Computed values

rev-vdW-DF2//r²SCAN+rVV10 gives the reaction Si-H* + Zr(MeCp)2Me(OMe) → Si-Zr(MeCp)2(OMe)* + CH4 (ligand exchange on a hydrogen-ended surface) on Si(100)-(2×1), with one H on each dimer atom (1.18 nm² cell) (remark: not checked against measurements; crowded by its periodic images) an activation barrier (from the adsorbed state) of 1.15 eV, a transition-state energy (relative to the separated reactants) of 0.47 eV, a reverse barrier (from the adsorbed products) of 1.50 eV and an overall barrier (largest rise from any state to a later one, desorption included) of 1.15 eV.
r²SCAN+rVV10 predicts that the etch step (*N)2SiF2 + PF3(g) → (*N)SiF3 + *N(PF2) (PF3 breaking the Si-N back bond; once the site has reacted with 1 HF; the site also has a dative bond to *NH2) on β-Si3N4(0001) with 6.0 NH2 and 6.0 NH per nm² (1.50 nm² cell) (remark: this method missed its lab check on barriers; other bonds change too) has an activation barrier (from the adsorbed state) of 2.20 eV, a transition-state energy (relative to the separated reactants) of 1.76 eV and a reverse barrier (from an intermediate) of 1.45 eV.